Task: estimate the a mean-field microkinetic model on RPBE//rev-vdW-DF2 (worse than guessing on published processes) result for thermal ALD of Ru on Ru(10-15) from Ru(2,3-dimethylbutadiene)(CO)3, followed by CH3OH (doses: 10 Pa for 2 s then 100 Pa for 10 s, with 5 s purges, dmbd: 2,3-dimethylbutadiene) (remark: this model missed its lab check; every site acts as a step edge in the model; the model has no sink for the precursor's carbon, so any that stays limits growth; no growth of Ru, with solid C favoured; that may be false, as this functional puts deposition too far uphill).
Answer: net Ru growth per cycle (200 °C) 0.00 atoms/nm², net Ru growth per cycle (300 °C) 0.00 atoms/nm² and net Ru growth per cycle (400 °C) 0.00 atoms/nm²

Q: What does HSE give for the sulfur interstitial (S_{i}) in ferroelectric orthorhombic HfO2 (in the lowest-lying minimum on its diffusion path) (remark: a rival form or path lies close; not checked against measurements)?
A: The relaxation volume (charge +2, Fermi level at the valence band top) is 14.5 Å³ and the relaxation volume (charge +2, Fermi level at the conduction band bottom) is 17.3 Å³.

Task: estimate the r2SCAN molecular dynamics result for the recoil ejection of F from the surface of pristine TiN(100) after an uptake of 16.8 F atoms nm⁻² (outermost F atom with 1 F-Ti bond to the surface, 6.123 eV recoil along the outward surface normal, 0.71 nm² cell, 0 K, single trajectory) (remark: the fragment may still share charge with the slab where its flight was stopped).
Answer: rise of the F (at 7.14 fs) 0.53 Å, rise of the F (at 15.72 fs) 1.06 Å, rise of the F (at 24.42 fs) 1.51 Å, rise of the F (at 36.8 fs) 2.04 Å and rise of the F (at 50.74 fs) 2.58 Å

Task: estimate the r²SCAN result for the P21/c monoclinic phase of ZrO2 with Si dopants occupying 6.25% of cation sites (film constrained in plane to the (111) net of the polar phase, biaxially strained by 0%, own lowest-energy orientation, alloy modeled by one Zr30Si2O64 SQS) (remark: not checked against measurements; the monoclinic phase is strongly distorted).
Answer: energy relative to the polar Pca21 film 16.6 meV per formula unit

Q: What does transition-state theory on HSE06-D3(BJ)//r2SCAN+rVV10 give for the reaction C3H9Si* + H2O → C3H10OSi + H* at a full inhibitor layer of (dimethylamino)trimethylsilane (bound by SiMe3(NMe2) + H* → SiC3H9* + C2H7N; 2.7 per nm²) on native oxide of molybdenum, modeled as amorphous MoO3 with 4.1 OH per nm² (at a gas pressure of 10 Pa, in a 1.46 nm² simulation cell) (remark: r2SCAN+rVV10 missed its lab check on layers' densities and losses; an approximate top, which may be no true saddle; one patch of a glass that a learned potential made; with estimated vibrations)?
A: The log10 of the rate constant of the reaction from the adsorbed state in s⁻¹ (250 °C) is -1.0.

Task: estimate the optB88-vdW//rev-vdW-DF2 result for the decomposition of surface-bound SiCl4 to surface-bound SiCl3 and chlorine adatom on Mo(321) (remark: not checked against measurements).
Answer: reaction energy (each species adsorbed separately) -2.28 eV

Task: estimate the r2SCAN ΔSCF on r2SCAN+rVV10 geometries result for a C atom (bonded to H and 2 C; one of 3 alike) of gaseous tris(acetylacetonato)gallium (Ga(acac)3) (isolated molecule) (remark: its lab check passed, but lacked some of these elements).
Answer: core-level C 1s binding energy (from the vacuum level, calibrated to one measured line) 289.37 eV, core-level C 1s binding-energy shift (relative to C bonded to 4 H in gaseous CH4) -1.47 eV, initial-state part of the C 1s shift (relative to C bonded to 4 H in gaseous CH4) 0.03 eV and final-state (screening) part of the C 1s shift (relative to C bonded to 4 H in gaseous CH4) -1.50 eV

Q: What does rev-vdW-DF2 give for the reaction Ti(CH3CH(CH2)CH3)(CH3)Cl2* + H* → Ti(CH3)Cl2* + CH3CH(CH3)CH3* on Al-terminated Al3Ti(110) (remark: this method missed its lab check)?
A: The activation barrier from the separately adsorbed reactants is 0.86 eV.